Calculated properties

According to HSEsol+SOC, BaSI (0 1 0) (space group C2/m) (9.5 Å film) has an ionization energy of 5.1 eV. According to HSE03, a sheet of BiSb$_2$GaTe$_6$ (space group Cm) (2 layers) has an ionization energy of 5.0 eV. At the GGA-PBEsol level, the (010) surface of YWN3 (space group Pmc21) (17.7 Å film) shows an ionization energy of 5.0 eV. According to r²SCAN, HgLiRbF$_6$ (11$\bar{2}$0) (space group P312) (5.4 Å film) has an ionization energy of 8.2 eV. At the HSE level, In$_2$ScYN$_4$ (0 1 0) (space group P2$_1$/m) (6.6 Å film) shows an ionization energy of 4.6 eV. According to MS1, the (010) monoclinic Ba<sub>2</sub>ThAg<sub>2</sub>Se<sub>5</sub> surface (space group C2/m, no. 12) (8.7 Å thick) has an ionization energy of 4.7 eV. According to GGA-PBEsol, Zn$_3$Cd$_2$S$_3$Se$_2$ (1 0 0) (space group Imm2) (6.0 Å film) has an ionization energy of 5.6 eV. According to HSE, the (110) surface of CsZnInP2 (space group C2/m) (11.9 Å film) has an ionization energy of 3.5 eV. At the r2SCAN+rVV10 level, SnPb$_4$SeTe$_4$ (11$\bar{2}$0) (space group R$\bar{3}$m) (9.0 Å film) shows an ionization energy of 4.8 eV. At the HISS level, a neutral Se monovacancy ($\mathrm{V_{Se}}$) (site 1 of 4) in a sheet of ordered In$_{0.875}$Ga$_{0.125}$Se (32-atom cell) (remark: doubtful) shows an ionization energy of 5.8 eV. At the BEEF-vdW level, a sheet of FeGeOSe (space group Pca2$_1$) (2 layers) (remark: not the ground state; doubtful: the cells may differ in a second way, such as a distortion that only some of them made, so their differences needn't come from the stated change) shows an ionization energy of 4.7 eV. At the HSEsol level, ZrCa$_2$O$_4$ (0 1 0) (space group Pbam) (14.7 Å film) shows an ionization energy of 5.9 eV. According to r2SCAN+rVV10, W$_2$SrBaO$_8$ (1 0 0) (space group I$\bar{4}$m2) (3.9 Å film) has an ionization energy of 7.4 eV. At the optB88-vdW level, LiRbTeCl$_6$ (11$\bar{2}$0) (space group P312) (6.6 Å film) shows an ionization energy of 6.6 eV. At the r²SCAN level, the (110) surface of Li2O (space group Fm-3m) (11.3 Å film) shows an ionization energy of 5.1 eV. According to GGA-PBEsol, K$_2$CsAt$_3$ (10$\bar{1}$0) (space group P$\bar{3}$m1) (4.5 Å film) has an ionization energy of 5.0 eV. According to GGA-PBEsol, CaRbF$_3$ (1 0 0) (space group P4/mbm) (12.5 Å film) has an ionization energy of 7.3 eV. At the AM05 level, the (100) surface of Ba2NiB2O6 (space group C2/m) (12.3 Å film) shows an ionization energy of 3.0 eV. According to HISS+SOC, the (100) surface of TlCu3Se2 (space group C2/m) (13.8 Å film) has an ionization energy of 4.6 eV. According to TM, BiKTe$_2$ (11$\bar{2}$0) (space group R$\bar{3}$m) (9.0 Å film) has an ionization energy of 4.5 eV. According to vdW-DF2, the (100) surface of InAl2NP2 (space group Imm2) (3.8 Å film) has an ionization energy of 5.8 eV. At the r²SCAN level, the (100) surface of TlSe-type InGaTe2 (space group I4/mcm) (4.1 Å film) shows an ionization energy of 5.2 eV. At the r²SCAN level, half-Heusler PdZrGe (1 1 0) (8.6 Å film) shows an ionization energy of 3.9 eV. According to GGA-PBEsol, a (100) film of Fr$_4$OCl$_2$ (about 14 Å thick (on the ordered crystal's own axes)) has an ionization energy of 2.2 eV. At the HISS+SOC level, NbLuO$_4$ (0 0 1) (space group C2/m) (13.5 Å film) shows an ionization energy of 9.1 eV. According to r²SCAN, CaCs$_2$I$_4$ (1 0 0) (space group I4/mmm) (9.1 Å film) has an ionization energy of 5.5 eV. According to r2SCAN+rVV10, Rb$_2$TeBr$_4$I$_2$ (1 0 1) (space group I4/m) (12.7 Å film) has an ionization energy of 6.1 eV. At the DFT-LDA level, Ag$_2$GeSTe$_2$ (0 1 0) (space group Cmc2$_1$) (10.9 Å film) shows an ionization energy of 5.3 eV. According to HSE03, Al$_2$Se$_3$ (1 1 0) (space group Imm2) (14.5 Å film) has an ionization energy of 6.7 eV. At the optB86b-vdW level, a sheet of Sn$_2$HfS$_4$Se$_2$ (space group C2/m) (1 layer) shows an ionization energy of 6.1 eV. According to r²SCAN, AlGa$_2$InP$_4$ (11$\bar{2}$0) (space group P3m1) (3.9 Å film) has an ionization energy of 6.0 eV. At the MS1 level, ordered Bi$_2$S$_{2.5}$Se$_{0.5}$ (0 1 0) (space group C2/m) (4.0 Å film) shows an ionization energy of 5.7 eV.